Crystal; System; Theory; Remark; Mean number of cations bound to F; Average bond length d_avg at the F site [Å]; Mean net atomic charge of F from Bader analysis [e]; Mean number of cations bound to N; Average bond length d_avg at the N site [Å]; Mean net atomic charge of N from Bader analysis [e]
a free-standing (001) film of 6 cation layers cut from polar orthorhombic (Pca21) HfO2; polar axis c, 1×2 cell, with 2 × (OH⁻ added on the positive face and H⁺ added on the negative face), doped with 1 N for O and 1 F for O per 52 Å² cell, dopants in the middle layers; r2SCAN+rVV10; not checked against measurements; 3; 2.280; -0.81; 4; 2.120; -1.67